Simulation summary

Calculations on a cerium-on-silicon substitution (Ce_Si) in α-N4Si3 (on the 6c site with 4 N neighbours at a mean 1.74 Å) with DFT (r2SCAN) (remark: this charge state isn't settled) yield a Bader charge of the Ce atom in charge state +2 of 2.15 e.

Calculations on the reaction Si-H + NH3 → Si-NH2 + H2 of one molecule with one Si-H bond in hydrogenated amorphous silicon carbonitride (a-SiCN:H, 39 at.% H, Si36N22C28H54 cell) (lowest found in a search over such bonds) with r2SCAN+rVV10 (remark: barely checked against measurements; the glass is a bond-switching model; probably about 0.2 eV too low, to judge by coupled cluster on molecules) yield an energy of the activated complex relative to the free gas and the bare glass of 0.84 eV.

Calculations on an unsupported 8-cation-layer HfO2 (112) slab cleaved from the tetragonal P42/nmc phase (indexed on a 3.6 × 3.6 × 5.2 Å cell, at +1.5% biaxial strain, bare) with r2SCAN on r2SCAN+rVV10 geometries (remark: not checked against measurements; it may have no barrier to the lower form; only metastable) yield a specific surface energy (mean of both faces, relative to the equally strained crystal) of 1.8 J/m², an E − E_bulk(monoclinic P21/c, unstrained) of 684.9 meV per cation and an absolute difference in E_vac between the top and bottom surfaces of 0.80 eV.

Calculations on the reaction MoO2Cl2 → MoO2Cl2(Cl)* (in which the surface's Si-Cl bond parts, with what it took from the surface in brackets) on Cl-passivated Si(100)-2×1 with each dimer atom bonded to one Cl (1.18 nm² cell) with rev-vdW-DF2//r2SCAN+rVV10 (remark: not checked against measurements) yield a reaction energy to the adsorbed products, relative to the separated reactants of -0.38 eV.

Calculations on the (31-40)-oriented 180° domain wall in MgTe with the wurtzite structure (an IDB* with a kink every 3½ cells, whose step moves those kinks, at -3% biaxial strain across the polar axis) with DFT (r2SCAN) (remark: not checked against measurements) yield a domain wall energy of 94.7 mJ/m², an areal energy barrier for rigid domain-wall motion by one step of 51.5 mJ/m² and a polarization change across the domain wall of 95.0 μC cm⁻².

Calculations on tetragonal ZrO2 in P42/nmc with Al at 6.25% and Ga at 6.25% of the cation sites and O vacancies at 3.12% of the O sites for charge neutrality (stress-free, one quasi-random Zr28Al2Ga2O62 cell) with r2SCAN+rVV10 (remark: the tetragonal cell is distorted, and is tetragonal only on average) yield an average Bader charge of Al of 2.59 e, an average Bader charge of Zr of 2.69 e, an average Bader charge of Ga of 2.00 e and an average Bader charge of O of -1.36 e.

Calculations on an In atom (bonded to 5 O; to 6 O without the defect; 3.50 Å from the defect) at an O vacancy (charge 0; the missing O was bonded to 2 In and 2 Zn; nearest metals Zn at 1.7 Å, In at 1.8 Å, In at 2.5 Å, Zn at 2.6 Å and Zn at 3.5 Å) in amorphous oxide with a metal composition of In:Ga:Zn = 1:1:2 with DFT (r2SCAN) (remark: not checked against measurements; a learned potential made the glass; with the core hole its sign may differ) yield an initial-state In 1s core-level binding energy shift relative to the In average in the defect-free film of 0.38 eV and an In 1s BE shift (initial state only, same atom, defective minus pristine) of 0.39 eV.

With RPA@PBEsol//r2SCAN+rVV10, we obtain for SiH4 adsorbed on bare In0.5Ga0.5As(110) (coverage 0.69 per nm², intact) (remark: not checked against measurements; the alloy is an ordered stand-in) an E_ads (negative for stable adsorption) of -0.23 eV.

Calculations on the gas-phase electron-impact dissociative ionization RuCl2(CO) + e⁻ → Cl⁺ + RuCl(CO) + 2e⁻ with CCSD(T)//ωB97X-D3(BJ) (remark: not checked against measurements; a ground state's spin is unsure) yield a thermochemical onset at 0 K of 16.23 eV.

With PBE0-D3(BJ)//ωB97X-D3(BJ), we obtain for the gas-phase dissociative ionization e⁻ + TiCp(OMe) → TiCp⁺ + OCH3 + 2 e⁻ (remark: not checked against measurements) a thermochemical onset at 0 K of 10.33 eV.

With r2SCAN on r2SCAN+rVV10 geometries, we obtain for a polar o-phase (Pca21) Hf0.5Zr0.5O2 (011) film with 4 layers of metal ions and vacuum on both sides (polar axis c, Hf and Zr in alternate planes, bare) (remark: not checked against measurements; it may have no barrier to the lower form; only metastable) a vacuum level step across the film (positive-polarization side minus negative-polarization side) of -0.50 eV.

With ωB97M-V//ωB97X-D3(BJ), we obtain for the gas-phase oxidative addition Pt(CH3)2(cod) + SiH4 → PtH(SiH3)(CH3)2(cod) (cod: 1,5-cyclooctadiene) (remark: this method missed its lab check on transition metals' reaction enthalpies; a species has a lower, rearranged form) an enthalpy of reaction at 298 K of 4.3 kJ mol⁻¹, a ΔG_r at 1 bar and 100 °C of 59.9 kJ mol⁻¹, a ΔG_r at 1 bar and 200 °C of 75.0 kJ mol⁻¹, a ΔG_r at 1 bar and 300 °C of 89.9 kJ mol⁻¹ and a ΔG_r at 1 bar and 400 °C of 104.7 kJ mol⁻¹.

With RPBE//r2SCAN+rVV10, we obtain for initially bare TiN(111), ending in Ti, after replacing 1.1 N per nm² by 3 Cl each (0.93 nm² cell) (remark: its electronic state is in doubt) an electron work function of 4.12 eV and a ΔΦ relative to the unmodified surface of -0.23 eV.

Calculations on the reaction Ti(hfac)3* + Hhfac(g) → Ti(hfac)4* + H* (on O) at a top Ti atom (originally bonded to 5 O) on anatase TiO2(101) without adsorbates (1.55 nm² cell) with rev-vdW-DF2//r2SCAN+rVV10 (remark: not checked against measurements; a state may be metastable; crowded by its periodic images) yield a reaction energy of ligand uptake of -0.02 eV.

Calculations on a nitrogen–silicon defect pair (N_Ge–Si_Ge) in diamond-cubic Ge (net spin 0 μB at charge +1 and 1 μB at charge 0) with HSE06 + one-dimensional multiphonon theory (remark: such values missed their lab check badly, and real capture can be far faster) yield a direct nonradiative multiphonon hole capture cross section at T = 300 K, initial charge state 0 of 1.3e-16 cm², a direct nonradiative multiphonon hole capture cross section at T = 150 K, initial charge state 0 of 9.3e-18 cm², a direct nonradiative multiphonon hole capture cross section at T = 450 K, initial charge state 0 of 2.8e-16 cm², a hole trapping coefficient at 300 K via direct multiphonon emission, trap charge state 0 prior to capture of 2.5e-09 cm³/s and an E_a(σ_p) near 300 K, q = 0 before capture of 0.06 eV.

Calculations on HfCl4 adsorbed on a full inhibitor layer of 2,2,6,6-tetramethyl-3,5-heptanedione (enol) (bound by Hthd → C11H19O2* + ½ H2; 1.9 per nm²), less one molecule per cell, on bare Ru(0001) slab (1.57 nm² cell, gas at 10 Pa) with transition-state theory on optB88-vdW//r2SCAN+rVV10 (remark: not checked against measurements; with estimated vibrations) yield a common logarithm of the fraction of sites occupied by the intact molecule at equilibrium at 250 °C, disregarding reactions of 0.0.

With optB88-vdW//rev-vdW-DF2, we obtain for the reaction Ta((CH3)3CNH)(NH)* → Ta((CH3)3CNH)N* + H* on N-terminated ε-TaN(10-11) (remark: this method puts whole depositions too far uphill) a ΔE of reaction with adsorbates at infinite separation of -0.69 eV.

With transition-state theory on ωB97M-V//r2SCAN+rVV10, we obtain for hexamethyldisilazane adsorbed on methylated a-SiO2 representing SiOCH, with surface densities of 2.8 nm⁻² for Si-CH3 and 1.4 nm⁻² for OH (1.45 nm² cell, gas at 10 Pa) (remark: not checked against measurements; one patch of a glass that a learned potential made; the slab may have a lower form) a common logarithm of the fraction of sites occupied by the intact molecule at equilibrium at 250 °C, disregarding reactions of -5.8.

With LDA on r2SCAN geometries, we obtain for slip by 1/2[1-11] on (110) in RuAl [Pm-3m] (under 2% compressive biaxial strain in the plane) (remark: not checked against measurements) an unstable stacking-fault energy, relaxed only along the normal of 1177 mJ/m² and a generalised stacking fault energy at complete slip, with relaxation restricted to the normal direction of 631 mJ/m².

With r2SCAN+rVV10 + harmonic transition-state theory on rescaled r2SCAN geometries and vibrations, we obtain for migration of the nitrogen interstitial in Ni3Si [Pm-3m, No. 221] (under 1 bar each of NH3 and H2, as if the solution stayed dilute and no compound formed) (remark: not checked against measurements; reaching this path from the most stable site may cost more) a log10 P (permeability in atoms/m/s, T = 100 °C) of -27.3, a log10 P (permeability in atoms/m/s, T = 400 °C) of -4.5 and a log10 P (permeability in atoms/m/s, T = 800 °C) of 6.2.

Calculations on the etch step (*Ge)Si(OH)3 + H2O(g) → *GeH + Si(OH)4(g) (H2O breaking the last Si-Ge back bond; once the site has reacted with 2 H2O) on hydrogen-passivated Si0.5Ge0.5(100)-2×1 surface with a single H bonded to every dimer atom (at the Si that starts bonded to O at 1.63, O at 1.64, O at 1.64 and Ge at 2.39 Å, whose 2.39 Å bond breaks, 1.22 nm² cell) with HSE06-D3(BJ)//r2SCAN+rVV10 (remark: r2SCAN+rVV10 missed its lab check on barriers; one random arrangement of the alloy) yield a forward barrier from the adsorbed state of 1.22 eV and a transition-state energy relative to the separated reactants of 0.79 eV.

Calculations on the reaction AlBrI2(g) → AlBrI(g) + I(g) with r2SCAN-D4//ωB97X-D3(BJ) (remark: not checked against measurements) yield a BDE at 0 K of 3.28 eV.

Calculations on one H2 molecule in amorphous carbon-doped silicon oxide (SiCOH) with a methyl/Si molar ratio of one third (represented by Si30C10O55H30) (at one cell's bottleneck, centred 2.11 Å from the nearest atom of the undisturbed glass, closest contact H to H 2.25 Å) with rev-vdW-DF2 on r2SCAN+rVV10 geometries (remark: not checked against measurements; the glass is a bond-switching model; the top is approximate, as no saddle converged) yield a bottleneck energy of the easiest permeation path through the glass, relative to the permeant in vacuum of 0.17 eV and an E_a for diffusion (highest transition state on the easiest route through the glass vs. the most stable site) of 0.30 eV.

With PBEsol ΔSCF on r2SCAN+rVV10 geometries, we obtain for a surface Al atom (bonded to 5 O; 1.5 Å below the adsorbate-free surface's top heavy atom) beside reacted SiMe3F (split into C2H6FSi (on Al and O) and CH3 (on Al)) on clean α-Al2O3(0001) surface (coverage 0.73 per nm²) (remark: its lab check passed, but had no case like this; other products may be lower) an aluminum 2p3/2 core-electron binding energy shift (ΔCEBE) from the same level in the substrate of 0.27 eV.